DFT results

When the dissociation of adsorbed SiHCl3 into adsorbed SiCl3 and adsorbed H on the Si-terminated (011) surface of MnP-type RhSi (b < a < c setting) precovered with 10.1 F per nm² (A = 1.58 nm²) is calculated with RPBE//rev-vdW-DF2 (remark: the surface itself rearranges; the layer rearranges into a lower form than its reference; the layer has a lower arrangement that the search missed; counts from the reactant's rearranged layer; the top may be too high, as its layer is in a higher form than the reactant's; may include a further rebuilding of the surface; the reactant is unbound in this method, so this means little), the activation barrier from the adsorbed reactant is 1.16 eV.
We ran ωB97X-D3(BJ) on the vapor-phase conversion of GeCl4 and GeH3 into GeCl3 and GeH3Cl by an abstraction mechanism and found that its reaction entropy at 298 K and 1 bar is 21.5 J/(mol K) and its zero-point contribution to the reaction enthalpy is 6.6 kJ/mol.
We ran PBEsol on r2SCAN geometries on Cr substituting for Ti in titanium monocarbide (TiC) (Fm-3m, cubic) (remark: not checked against measurements) and found that its solution energy (against bulk Cr and bulk Ti) is 2.08 eV.
When a complex of Ge substituting for Y and Ge substituting for Y in cubic yttria (Ia-3, cubic) (charge +2, on the Y site with 6 O at 2.25 to 2.33 Å, atom: Ge with 4 O at 1.79 to 1.82 Å, part of the defect) is calculated with PBEsol ΔSCF on r2SCAN geometries (remark: such values missed their lab check), the core-level Ge 2p binding-energy shift (relative to Ge on Y's site at charge +1) is 0.09 eV.
We ran rev-vdW-DF2 on Ti(CH3CH(CH3)O)4 adsorbed on Ti5Si3(0001) with Si/Ti termination and found that its zero-point energy change on adsorption is 0.05 eV, its net Bader charge on the adsorbate is -0.74 e, its work function change on adsorption (one adsorbate per 1.44 nm²) is -1.27 eV and its highest harmonic wavenumber of the adsorbate is 3037 cm-1.
We ran r²SCAN on He at an interstitial site in palladium (Pd) (Fm-3m, cubic) (another low-energy configuration, He with 4 neighboring Pd, 1.61 Å from the closest Pd site of the perfect crystal) (remark: run without spin, though r2SCAN would give the crystal moments) and found that its Bader charge of He is -0.07 e and its Bader volume of He is 3.6 Å³.
When an O atom (bonded to 2 Ga and 1 Zn at 1.85 to 1.96 Å) in amorphous InGaZnO4 generated with a cooling rate of 3 K/ps (defect-free quenched configuration #6) is calculated with HSE06 on r2SCAN geometries (remark: such values missed their lab check; a learned potential made the glass), the quadrupole coupling C_Q of ¹⁷O is 4.96 MHz.
We ran PBEsol + harmonic transition-state theory on rescaled r2SCAN geometries and vibrations on Cl_i diffusion in tungsten mononitride (WN) (Pm-3m, cubic) (lowest-energy state has Cl occupying a N site with that N displaced, Cl2 partial pressure 1 bar, assuming dilute solution and no compound) (remark: not checked against measurements; the lowest interstitial has a host atom off its site, which may take a high barrier to reach; in the undisturbed crystal it would dissolve less, bind to vacancies much more strongly and perhaps move faster; one saddle of the network is mostly a move of host atoms, with an assumed prefactor; a lower path may have been missed) and found that its log10 of the permeability in atoms/(m s) (100 °C) is -89.3, its log10 of the permeability in atoms/(m s) (400 °C) is -42.0 and its log10 of the permeability in atoms/(m s) (800 °C) is -20.0.
We ran RPBE//r2SCAN+rVV10 on the etch step *Zr + *OH + HF(g) + NH3(g) → *Zr-F + H2O(g) + NH3(g) (HF turning OH into H2O, with NH3 as the proton's relay) on hydroxylated (001) surface of monoclinic ZrO2, with bridging OH at 7.5 nm⁻² (in-plane cell area of 1.07 nm²) (remark: not checked against measurements; a higher saddle may lie on the way; a lower path may exist; the saddle covers only a later part of the step) and found that its activation barrier (from the start of the path) is 0.30 eV and its transition-state energy (relative to the separated reactants) is -0.62 eV.
When MoBr4* dissociation to MoBr3* + Br* on Al/Mo(110) with 14.3 Al atoms/nm² (A = 1.12 nm²) is calculated with harmonic transition-state theory on RPBE//rev-vdW-DF2 (remark: it may split as it lands; may be too fast, as any rise to the separated fragments isn't counted), the log10 of the forward rate constant in s⁻¹ (200 °C) is 11.3, the log10 of the forward rate constant in s⁻¹ (300 °C) is 11.5 and the log10 of the forward rate constant in s⁻¹ (400 °C) is 11.7.
When an isolated S adatom on clean wurtzite ZnO(10-10) is calculated with transition-state theory on rev-vdW-DF2 with r2SCAN+rVV10's prefactor (remark: the same calculation in r2SCAN+rVV10 missed its lab check on barriers; assumes that the spin changes freely along the path), the rate per path of hopping in the second easiest direction (25 °C) is 6.6e-10 s⁻¹, the rate per path of hopping in the second easiest direction (100 °C) is 1.8e-05 s⁻¹, the rate per path of hopping in the second easiest direction (250 °C) is 2.2 s⁻¹ and the rate per path of hopping in the second easiest direction (400 °C) is 1400 s⁻¹.
When Ge on Ga's site next to Li on Ga's site in wurtzite GaN (P63mc) (charge 0, spin 1/2, about Cs symmetry, nucleus: Ga with 4 N at 1.94 to 1.96 Å, 4.36 Å from the atom with the most spin, mean of 2 alike) is calculated with HSE (remark: the isotropic part lacks core polarization), the principal ⁶⁹Ga hyperfine value (smallest in size) is -4.58 MHz, the principal ⁶⁹Ga hyperfine value (middle in size) is -6.86 MHz and the principal ⁶⁹Ga hyperfine value (largest in size) is -7.19 MHz.